Simulation summary

DFT (r2SCAN) gives the Sc_Hf defect in ZrHfO₄ (P2₁, #4) (ordered phase of the alloy) a nearest-neighbour Sc–O distance, charge state 0 of 2.10 angstrom and a distance of the Sc atom from the lattice site, charge 0 of 0.14 angstrom.